First-principles data

A-type Y₂O₃
functional: r²SCAN
unit-cell edge length a: 3.656 Å
lattice parameter c: 5.847 Å
mass density: 5.542 g/cc
mean NN distance: 2.270 Å
min. Y–1NN distance: 2.197 Å
first-shell Y bond distance (max.): 2.565 Å
experimental value: Y2O3 (cubic, Ia-3): density = 5.03 g/cm³ (X-ray density)

ordered BaSr₀.₅Ca₃.₅Cd (I4mm, #107)
functional: BEEF-vdW
volume: 42.7 Å³/atom

ordered In₀.₂₅Al₀.₇₅P₀.₇₅As₀.₂₅ (P3m1, #156), cell parameters taken from InGa₃P₃As
functional: HSE
remark: without LO-TO splitting
highest phonon wavenumber at q = 0 (without LO–TO splitting): 460 cm-1

Ti4IrRh (P4/mmm)
functional: r²SCAN
volume: 15.2 Å³/atom

TaMoIrPt (Pmmm, #47)
functional: optB88-vdW
enthalpy of formation: -0.52 eV atom⁻¹

ordered In₀.₇₅Al₀.₂₅P₀.₇₅As₀.₂₅ (Amm2, #38)
functional: HSE
calculated E_gap: 1.68 eV

Be₄Te₃O (P4̄3m, #215)
functional: LDA
remark: doubtful: it includes the strain energy of another functional's geometry
ΔH_mix relative to BeTe (F4̄3m) and BeO (F4̄3m): 382.3 meV/atom

SnGeSb₂Se₅ (R3m, #160)
functional: LDA
enthalpy of formation: -0.29 eV atom⁻¹

linzhiite (FeSi₂), under uniaxial strain of +2% in the [001] direction, other dimensions fixed
functional: LDA
remark: without LO-TO splitting
highest phonon wavenumber at q = 0 (without LO–TO splitting): 521 cm-1

ordered CaHf₁.₅Zr₀.₅Ir₂ (C222, #21)
functional: PET-OMAD-S (machine-learned potential)
volume: 21.6 Å³/atom

TiPt₃S₆Te₂ (P3m1, #156)
functional: HSE06+D3(BJ)
calculated E_gap: 0.00 eV

RbNaLi2Se2 (P4mm)
functional: r²SCAN
remark: doubtful
orientationally averaged effective hole mass (harmonic average): 0.985 m0

TiVW (P3m1, #156)
functional: TM
volume: 15.2 Å³/atom

Mg2Mn2SeTe3 (P-4m2)
functional: r²SCAN
remark: not the ground state
average electron effective mass: 1.81 m0

BiSb₃S₄TeSe (Cm, #8)
functional: HSE06+D3(BJ)
enthalpy of formation: -0.33 eV atom⁻¹

Hf4InAl (P-6m2), on the lattice of Sc4InAl
functional: WC
density of electronic states g(E) within roughly 0.2 eV on either side of the Fermi level: 1.001 states/eV per atom